Computed values

Compound	Case	Functional	Remark	Result
amorphous indium gallium oxide with an atomic In:Ga ratio of 1:5	Ga atom (bonded to 4 O and 1 H; to 4 O without the defect; 1.80 Å from the defect) at an O vacancy with two H 4.0 and 5.8 Å away (charge +2; as one H on metal and a hydroxyl; the missing O was bonded to 3 Ga; the metals nearest to the vacant site are Ga at 2.1 Å, Ga at 2.2 Å, Ga at 2.6 Å, Ga at 2.8 Å and Ga at 3.0 Å)	r²SCAN	such values missed their lab check; a learned potential made the glass; includes a lasting rearrangement of the glass	⁷¹Ga quadrupolar coupling constant C_Q -16.9 MHz; EFG asymmetry parameter η 0.87
amorphous In-Ga oxide (In:Ga = 2:1)	Ga atom (neighbours O at 1.84, 1.86, 1.96 and 2.03 Å; H at 1.75 Å; nearest metal In at 2.97 Å; 1.75 Å from the defect) at an O vacancy holding one H (charge +1; as H on metal; the missing O was bonded to 2 In and 2 Ga; nearest metals Ga at 2.0 Å, In at 2.0 Å, In at 2.2 Å, Ga at 2.5 Å and Ga at 3.7 Å)	LAK on r2SCAN geometries	such values missed their lab check; a learned potential made the glass	⁷¹Ga quadrupolar coupling constant C_Q -10.1 MHz; EFG asymmetry parameter η 0.31
amorphous In-Ga-Zn oxide (In:Ga:Zn = 1:4:1)	Ga atom (bonded to 4 O; 3.79 Å from the defect) at an O vacancy (charge +2; the missing O was bonded to 3 Ga; nearest metals Ga at 2.4 Å, Ga at 2.8 Å, Ga at 2.9 Å, Ga at 3.2 Å and Ga at 3.3 Å)	HSE06 on r2SCAN geometries	such values missed their lab check; a learned potential made the glass; includes a lasting rearrangement of the glass	⁷¹Ga quadrupolar coupling constant C_Q 14.7 MHz
amorphous-phase Ga2O3	Ga atom (bonded to 4 O; 3.20 Å from the defect) at an O vacancy holding one H (charge -1; as H on metal; the missing O was bonded to 3 Ga; nearest metals Ga at 1.4 Å, Ga at 1.7 Å, Ga at 2.1 Å, Ga at 3.1 Å and Ga at 3.5 Å)	LAK on r2SCAN geometries	such values missed their lab check; a learned potential made the glass; metals trap two of the electrons	⁷¹Ga quadrupolar coupling constant C_Q -19.2 MHz
amorphous indium gallium zinc oxide with an atomic ratio of In:Ga:Zn = 1:2:1	Ga atom (bonded to 5 O at 1.86 to 2.03 Å), melt-quench model no. 7, without defects	LAK on r2SCAN geometries	such values missed their lab check; a learned potential made the glass	⁷¹Ga quadrupolar coupling constant C_Q -15.1 MHz
amorphous indium gallium oxide with an atomic In:Ga ratio of 1:2	Ga atom (neighbours O at 1.87, 1.88, 1.91 and 1.98 Å; H at 1.80 Å; nearest metal In at 3.05 Å; 1.8 Å from the defect) at interstitial H (charge -1; as H on metal; nearest metals Ga at 1.8 Å, In at 2.1 Å, In at 2.4 Å, In at 3.3 Å and Ga at 3.5 Å)	LAK on r2SCAN geometries	such values missed their lab check; a learned potential made the glass; usually not the lowest form at this charge; includes a lasting rearrangement of the glass	⁷¹Ga quadrupolar coupling constant C_Q -15.7 MHz; EFG asymmetry parameter η 0.70
amorphous InGaZnO4 (cooled at 3 K/ps)	Ga atom (bonded to 4 O; 3.79 Å from the defect) at an O vacancy with one H 3.6 Å away (charge -1; as H on metal; the missing O was bonded to 2 In and 1 Zn; the metals nearest to the vacant site are Zn at 1.4 Å, Ga at 1.5 Å, In at 2.4 Å, Zn at 2.9 Å and Zn at 3.5 Å)	HSE06 on r2SCAN geometries	such values missed their lab check; a learned potential made the glass; metals trap two of the electrons, and in HSE06 such forms are almost never as stable as charge +1	⁷¹Ga quadrupolar coupling constant C_Q 12.9 MHz
amorphous indium gallium zinc oxide with an atomic ratio of In:Ga:Zn = 3:1:1	Ga atom (bonded to 4 O; 3.79 Å from the defect) at an O vacancy with one H 2.9 Å away (charge -1; as H on metal; the missing O was bonded to 2 In, 1 Ga and 1 Zn; the metals nearest to the vacant site are Ga at 1.4 Å, In at 2.0 Å, In at 2.2 Å, Zn at 2.4 Å and Ga at 3.2 Å)	HSE06 on r2SCAN geometries	such values missed their lab check; a learned potential made the glass; the structure isn't a minimum in HSE06; it may ionize in a larger cell; metals trap two of the electrons, and in HSE06 such forms are almost never as stable as charge +1	⁷¹Ga quadrupolar coupling constant C_Q -12.3 MHz
amorphous indium gallium zinc oxide with an atomic ratio of In:Ga:Zn = 2:3:1	Ga atom (bonded to 4 O; to 5 O without the defect; 3.14 Å from the defect) at interstitial H (charge -1; as a hydroxyl; nearest metals In at 2.6 Å, Ga at 2.6 Å, In at 2.7 Å, Ga at 2.8 Å and In at 2.8 Å)	LAK on r2SCAN geometries	such values missed their lab check; a learned potential made the glass; metals trap two of the electrons, and in HSE06 such forms are almost never as stable as charge +1; includes a lasting rearrangement of the glass	⁷¹Ga quadrupolar coupling constant C_Q -15.7 MHz
amorphous gallium zinc oxide with an atomic Ga:Zn ratio of 5:1	Ga atom (bonded to 4 O; 3.29 Å from the defect) at an O vacancy holding one H (charge +1; as H on metal; the missing O was bonded to 2 Ga and 1 Zn; nearest metals Ga at 2.0 Å, Ga at 2.0 Å, Zn at 2.6 Å, Ga at 3.1 Å and Ga at 3.3 Å)	r²SCAN	such values missed their lab check; a learned potential made the glass	⁷¹Ga quadrupolar coupling constant C_Q 18.1 MHz; EFG asymmetry parameter η 0.20
amorphous gallium zinc oxide with an atomic Ga:Zn ratio of 2:1	Ga atom (bonded to 4 O; 3.57 Å from the defect) at interstitial H (charge -1; as H on metal; nearest metals Ga at 1.6 Å, Ga at 2.5 Å, Ga at 2.9 Å, Ga at 3.0 Å and Ga at 3.2 Å)	r²SCAN	such values missed their lab check; a learned potential made the glass; usually not the lowest form at this charge	⁷¹Ga quadrupolar coupling constant C_Q -17.0 MHz; EFG asymmetry parameter η 0.43
amorphous indium gallium zinc oxide with an atomic ratio of In:Ga:Zn = 2:1:3	Ga atom (bonded to 5 O at 1.88 to 2.11 Å), melt-quench model no. 3, without defects	LAK on r2SCAN geometries	such values missed their lab check; a learned potential made the glass	⁷¹Ga quadrupolar coupling constant C_Q -5.8 MHz
amorphous In-Ga-Zn oxide (In:Ga:Zn = 3:2:1)	Ga atom (bonded to 6 O at 1.91 to 2.16 Å), defect-free, quenched sample 5	LAK on r2SCAN geometries	such values missed their lab check; a learned potential made the glass	⁷¹Ga quadrupolar coupling constant C_Q 16.2 MHz
amorphous indium gallium zinc oxide with an atomic ratio of In:Ga:Zn = 1:1:2	Ga atom (bonded to 4 O; 3.21 Å from the defect) at an O vacancy (charge +2; the missing O was bonded to 2 In and 1 Ga; nearest metals In at 2.3 Å, In at 2.3 Å, Ga at 3.2 Å, Ga at 3.3 Å and Ga at 3.3 Å)	LAK on r2SCAN geometries	such values missed their lab check; a learned potential made the glass; includes a lasting rearrangement of the glass	⁷¹Ga quadrupolar coupling constant C_Q -17.2 MHz
amorphous gallium zinc oxide with an atomic Ga:Zn ratio of 1:5	Ga atom (bonded to 4 O; to 5 O without the defect; 3.40 Å from the defect) at interstitial H (charge +1; as a hydroxyl; nearest metals Zn at 2.6 Å, Zn at 2.6 Å, Zn at 2.7 Å, Zn at 3.1 Å and Ga at 3.4 Å)	LAK on r2SCAN geometries	such values missed their lab check; a learned potential made the glass; includes a lasting rearrangement of the glass	⁷¹Ga quadrupolar coupling constant C_Q 14.2 MHz
amorphous gallium zinc oxide with an atomic Ga:Zn ratio of 1:1	Ga atom (bonded to 4 O at 1.79 to 1.98 Å), melt-quench model no. 5, without defects	r2SCAN with semicore states	such values missed their lab check; a learned potential made the glass	⁷¹Ga quadrupolar coupling constant C_Q -28.2 MHz